Calculated properties

formula	symmetry	system	functional	remark	result
a single Pt adatom at a close-packed step of Cu(100)	-	-	DFT (PBEsol)	the same calculation in r2SCAN+rVV10 missed its lab check on metal adatoms	atomic adsorption energy at the ascending step edge, relative to the free atom (negative if bound) -6.127 eV
the gas-phase oxidative addition Ir(EtCp) + H2O → IrH(EtCp)(OH)	-	-	ωB97X-D3(BJ)	-	transition-state entropy relative to the separated reactants at 298 K and 1 bar for the triplet pathway -155.8 J/(mol K); change in zero-point energy on going from the free reactants to the triplet transition state -2.0 kJ mol⁻¹
amorphous InGaZnO4 of low density (5.53 g/cm³)	-	O atom (bonded to 1 In, 1 Ga and 1 Zn; 3.45 Å from the defect) at an O vacancy holding one H (charge +1; as H on metal; the missing O was bonded to 2 In and 1 Ga; nearest metals In at 2.1 Å, In at 2.2 Å, Ga at 2.9 Å, Zn at 3.8 Å and Zn at 4.1 Å)	LAK on r2SCAN geometries	such values missed their lab check; a learned potential made the glass	¹⁷O QCC (C_Q) 4.92 MHz
amorphous oxide with a metal composition of In:Ga:Zn = 5:1:3	-	In atom (bonded to 6 O; 3.63 Å from the defect) at an O vacancy (charge 0; the missing O was bonded to 1 Ga and 2 Zn; nearest metals Ga at 1.6 Å, Zn at 1.7 Å, Zn at 1.7 Å, Zn at 3.0 Å and Zn at 3.2 Å)	r2SCAN meta-GGA	not checked against measurements; a learned potential made the glass; with the core hole its sign may differ	initial-state indium 1s core-electron binding energy minus its mean value in the film without defects -0.12 eV; initial-state contribution to the In 1s binding energy shift, referenced to the same atom with no defect present -0.04 eV
orthorhombic antipolar HfO2 (space group No. 61, Pbca) containing tin on 12.5% of its cation sites	-	stress-free, Hf28Sn4O64 SQS supercell, one configuration	DFT (PBEsol)	not checked against measurements	pseudocubic lattice parameter, shortest axis 4.994 Å; intermediate pseudocubic lattice constant 5.049 Å; long-axis lattice parameter of the pseudocubic cell 5.216 Å
gas-phase reaction SiBr2I2 → SiBr2I + I	-	-	r2SCAN+rVV10//PBE0-D3(BJ)	-	ΔH_298K of reaction 266.0 kJ mol⁻¹
the gas-phase dissociative electron attachment e⁻ + TiF2(OH) → TiF(OH) + F⁻	-	-	ωB97M-V//ωB97X-D3(BJ)	not checked against measurements	reaction threshold energy from thermochemistry at 0 K 2.99 eV
niobium tin carbide MAX phase	P6_3/mmc, No. 194	-	r2SCAN meta-GGA	not checked against measurements	electron-phonon coupling constant λ 0.468; λ_tr (∥ a) 0.498; λ_tr along the c axis 0.528; logarithmic average phonon frequency ω_log 22.8 meV